[r2SCAN+rVV10] La4RuAg [F-43m]: net magnetic moment μ = 0.0 Bohr magnetons per atom
[r²SCAN] Rb2Pb2Se3 [C2/c]: net magnetic moment μ = 0.0 Bohr magnetons per atom
[r2SCAN+rVV10] Hf3Ir5B2 [P4/mbm]: net magnetic moment μ = 0.0 Bohr magnetons per atom
[r²SCAN] Sc2TeO6 [P321]: net magnetic moment μ = 0.0 Bohr magnetons per atom
[r2SCAN+rVV10] RuSb16Si16Te47 [P1]: net magnetic moment μ = 0.0 Bohr magnetons per atom
[r²SCAN] Ti4CuGa5 [P4/mmm]: net magnetic moment μ = 0.0 Bohr magnetons per atom
[HSE06] Li2CoSnO4 [P2/m]: net magnetic moment μ = 0.0 Bohr magnetons per atom
[r²SCAN] MgGaAlTe4 [I-4]: net magnetic moment μ = 0.0 Bohr magnetons per atom
[r²SCAN] LaSi [Cmcm] (remark: the magnetic order is undecided): net magnetic moment μ = 0.1 Bohr magnetons per atom
[r²SCAN] Gd3AlO6 [Cmc21] (remark: the magnetic order is undecided): net magnetic moment μ = 0.7 Bohr magnetons per atom
[r2SCAN+rVV10] Ti5CuSb3 [P63/mcm]: net magnetic moment μ = 0.0 Bohr magnetons per atom
[r2SCAN+rVV10] BaNbS3 [P63/mmc]: net magnetic moment μ = 0.0 Bohr magnetons per atom
[r2SCAN+rVV10] Pm2TlTe [Cmcm] (remark: 4f moments left out): net magnetic moment μ = 0.0 Bohr magnetons per atom
[r2SCAN+U] In3MoO7 [P21] (remark: the magnetic order is undecided): net magnetic moment μ = 0.1 Bohr magnetons per atom
[HSE06+D3] Li2BaSiTe4 [I-42m]: net magnetic moment μ = 0.0 Bohr magnetons per atom
[r²SCAN] LiPd5Bi2 [Pmma]: net magnetic moment μ = 0.0 Bohr magnetons per atom
[r2SCAN+rVV10] YIn15Sb16 [Cm]: net magnetic moment μ = 0.0 Bohr magnetons per atom
[GGA-PBEsol] Sc3As2Se [Immm]: net magnetic moment μ = 0.0 Bohr magnetons per atom
[r²SCAN] MgPd2Au [Fm-3m]: net magnetic moment μ = 0.0 Bohr magnetons per atom
[r2SCAN+U] CoGa7Mo8O32 [Fmm2] (remark: the magnetic order is undecided): net magnetic moment μ = 0.0 Bohr magnetons per atom
[GGA-PBEsol] D8m pentamolybdenum trisilicide: net magnetic moment μ = 0.0 Bohr magnetons per atom
[r²SCAN] LiNi4Cu7 [P4mm] (remark: the magnetic order is undecided): net magnetic moment μ = 0.2 Bohr magnetons per atom
[r2SCAN+U] V2O3 [C2/c] (remark: the magnetic order is undecided): net magnetic moment μ = 0.0 Bohr magnetons per atom
[GGA-PBEsol] β-CoGa: net magnetic moment μ = 0.0 Bohr magnetons per atom
[r2SCAN+U] Ba8SrCa7Mo8F56 [P1] (remark: the magnetic order is undecided): net magnetic moment μ = 0.3 Bohr magnetons per atom
[r2SCAN+rVV10] barium bromoiodide [Pnma]: net magnetic moment μ = 0.0 Bohr magnetons per atom
[r2SCAN+U] CaCo2O4 [I41/a]: net magnetic moment μ = 0.0 Bohr magnetons per atom
[HSE06] AlSnO(BO3) [Pnma]: net magnetic moment μ = 0.0 Bohr magnetons per atom
[r²SCAN] ZrSiSb [P4/nmm]: net magnetic moment μ = 0.0 Bohr magnetons per atom
[r2SCAN+D4] GaSiSe [R-3m]: net magnetic moment μ = 0.0 Bohr magnetons per atom
[r²SCAN] Li2In2SiS6 [Cc]: net magnetic moment μ = 0.0 Bohr magnetons per atom
[r2SCAN+rVV10] KBaTa2O6 [Fm-3m]: net magnetic moment μ = 0.0 Bohr magnetons per atom